r²SCAN+rVV10 gives tetragonal germanium(IV) sulfide in P4<sub>2</sub>/nmc, #137 a Ge–S nearest-neighbor distance of 2.24 Å.

r²SCAN+rVV10 with HSE06 band edges gives a zinc antisite on the copper site in kesterite Cu<sub>2</sub>ZnGeTe<sub>4</sub> (2a site (0, 0, 0), most favorable growth conditions for the defect) (remark: further charges may be stable) a defect formation energy of the +1 charge state for E<sub>F</sub> at the valence band edge of 0.14 eV.

r²SCAN with HSE06 band edges gives zirconium on the yttrium site in cubic yttrium gallium garnet in Ia-3d, #230 (under the most favorable growth conditions for the defect) (remark: further charges may be stable) a defect formation energy at mid-gap of -0.41 eV.

DFT-r2SCAN predicts that an orthorhombic Sc<sub>2</sub>ZrN(101) slab in Immm, #71 (top layer Sc, then ZrN) has a surface energy per unit area of 1.8 J/m^2.